First-principles data

* Y$_{3}$Sn$_{7}$ in #65, neutral Vac$_{\mathrm{Sn}}$ (site 3 of 4), 30-atom cell: HSE12 density of states within about 0.4 eV of the Fermi level 0.308 states/eV per atom
* Sn$_{3}$Se$_{4}$ in #166, neutral O$_{\mathrm{i}}$, 28-atom cell: rVV10 density of states within about 0.4 eV of the Fermi level 0.444 states/eV per atom
* Sc$_{2}$Pt$_{3}$CuSi$_{4}$ in #115: vdW-DF3-opt2 density of states within about 0.4 eV of the Fermi level 0.454 states/eV per atom
* Sc$_{3}$PdNi$_{2}$ in #123: LDA density of states within about 0.4 eV of the Fermi level 0.704 states/eV per atom
* La$_{9}$AlSn$_{2}$ in #123: r2SCAN density of states within about 0.4 eV of the Fermi level 1.153 states/eV per atom
* MgPtPdAg in #47, neutral Mg$_{\mathrm{Pt}}$, 32-atom cell: MS1 density of states within about 0.4 eV of the Fermi level 0.356 states/eV per atom
* Ta$_{12}$AgIr$_{14}$ in #42: r2SCAN density of states within about 0.4 eV of the Fermi level 0.649 states/eV per atom
* NiSn$_{4}$ in #125, Al$_{\mathrm{Sn}}$, 12.5% Al: PBEsol+SOC density of states within about 0.4 eV of the Fermi level 0.439 states/eV per atom
* CaAg$_{2}$Ga$_{2}$ in #129, neutral N$_{\mathrm{i}}$, 30-atom cell: LDA density of states within about 0.4 eV of the Fermi level 0.398 states/eV per atom
* TiTa2V3C3 in P3m1, Fe substituting for V (site 1 of 3), 1 in 12: PBEsol density of states within about 0.4 eV of the Fermi level 0.636 states/eV per atom
* CoCu$_{3}$Al$_{6}$ in #156, Si$_{\mathrm{Al}}$ (site 6 of 6), 1 in 18: TM density of states within about 0.4 eV of the Fermi level 0.238 states/eV per atom
* LaScGa$_{6}$ in #123: r2SCAN density of states within about 0.4 eV of the Fermi level 0.415 states/eV per atom
* Hf6ZrN7 in C2/m, O substituting for N (site 3 of 4), 1 in 21: r2SCAN density of states within about 0.4 eV of the Fermi level 0.301 states/eV per atom
* TbIr3B2 in P6/mmm, Ga substituting for B, 1 in 12: PBEsol density of states within about 0.4 eV of the Fermi level 1.276 states/eV per atom, spin polarisation near the Fermi level -71.18 %, net spin moment of the cell 36.21 μB, largest spin moment on one atom 5.915 μB
* Laves phase RbBi$_{2}$: r²SCAN+rVV10 (remark: doubtful: the k-mesh, or the interpolation on it, may be too coarse) density of states within about 0.4 eV of the Fermi level 0.283 states/eV per atom
* In$_{4}$SbSe$_{3}$ in #139, neutral Vac$_{\mathrm{In}}$ (next to 2 Sb and 4 Se), 32-atom cell: HISS density of states within about 0.4 eV of the Fermi level 0.254 states/eV per atom
* HfRh4Ga3 in P4/mmm, neutral Rh-on-Ga antisite (site 1 of 3), 32-atom cell: r2SCAN density of states within about 0.4 eV of the Fermi level 0.405 states/eV per atom
* MgCdTe2 in C2/m, neutral Cd-on-Te antisite (next to 4 Cd and 2 Mg), 48-atom cell: OFR2 density of states within about 0.4 eV of the Fermi level 0.109 states/eV per atom
* YPt$_{2}$Al in #166, neutral Al$_{\mathrm{Pt}}$, 32-atom cell: TASK density of states within about 0.4 eV of the Fermi level 0.413 states/eV per atom
* ZrSnTe$_{4}$ in #74: r2SCAN density of states within about 0.4 eV of the Fermi level 0.454 states/eV per atom
* Ca$_{2}$NbPt$_{3}$Ge$_{4}$ in #115: HLE17 density of states within about 0.4 eV of the Fermi level 0.490 states/eV per atom
* Sr$_{3}$RhN$_{3}$ in #176, neutral Vac$_{\mathrm{N}}$, 28-atom cell: r2SCAN density of states within about 0.4 eV of the Fermi level 0.572 states/eV per atom
* V$_{12}$Pt$_{3}$As in #47: r2SCAN (remark: doubtful: the average over energy may be far from the value at the Fermi level itself, and can even change the other way) density of states within about 0.4 eV of the Fermi level 1.040 states/eV per atom
* ordered CdSe$_{0.5}$Te$_{0.5}$ in #129, Ga$_{\mathrm{Cd}}$ (next to 1 Se and 5 Te), 25% Ga: r²SCAN+rVV10 density of states within about 0.4 eV of the Fermi level 0.143 states/eV per atom